First-principles data

compound & case & method & remark & result \\
\hline
V,N-codoped polar orthorhombic HfO2 (Pca2₁) with V on 6.25% of cation sites and N on 3.12% of anion sites & fully relaxed at zero stress, one Hf30V2O62N2 special quasirandom structure, uniform switching path that exchanges the polar and spacer layers & r2SCAN+rVV10 & - & transition-state cell volume normalized per cation site 34.76 Å^3; calculated energy gap (at the transition state) 2.69 eV \\
SiH2I2(a) → SiHI2(a) + H(a) on the Si-terminated (10-12) face of NbSi2 & - & harmonic transition-state theory on r2SCAN+rVV10//rev-vdW-DF2 & the same calculation in rev-vdW-DF2 missed its lab check on barriers; an adsorbate has partly split; it probably has a faster way to split; no saddle, as the path falls straight to the products; further bonds break past the saddle & log10 k_fwd (s⁻¹) at 200 °C 11.7; log10 k_fwd (s⁻¹) at 300 °C 11.9; log10 k_fwd (s⁻¹) at 400 °C 12.1 \\
bare Mo(110) & reaction [C4H10O3P]* + Mo(PhEt)2 → [C4H10O3P]Mo(PhEt)* + PhEt (Mo(PhEt)2 = bis(ethylbenzene)molybdenum) at a full inhibitor layer of butylphosphonic acid (bound by BuPO3H2 → PC4H10O3* + ½ H2; 5.9 per nm²), 1.54 nm² cell, gas at 10 Pa & transition-state theory on optB88-vdW//r2SCAN+rVV10 & not checked against measurements; a structure isn't fully relaxed; from a constrained structure, not a true saddle; the final products' energy is unknown; with estimated vibrations & log10 of the net turnover frequency in s⁻¹ at 150 °C, neglecting competing reactions -79.1; log10 of the net turnover frequency in s⁻¹ at 250 °C, neglecting competing reactions -64.4; log10 of the net turnover frequency in s⁻¹ at 350 °C, neglecting competing reactions -54.4 \\
InGaZnO4 in the amorphous state & O atom (neighbours Zn at 1.94 Å (which has 4 O), Zn at 2.04 Å (4 O), In at 2.16 Å (5 O), In at 2.17 Å (6 O); 3.98 Å from the defect) at an O vacancy (charge 0; the missing O was bonded to 1 In, 1 Ga and 1 Zn; nearest metals Zn at 1.6 Å, Ga at 1.9 Å, In at 1.9 Å, Ga at 2.6 Å and Ga at 3.0 Å) & LAK with a full core hole on r2SCAN geometries & such values missed their lab check; a learned potential made the glass & defect-induced shift of the same atom's O K-edge onset 0.09 eV; O K-edge absorption centroid shift relative to the same atom without the defect 0.08 eV \\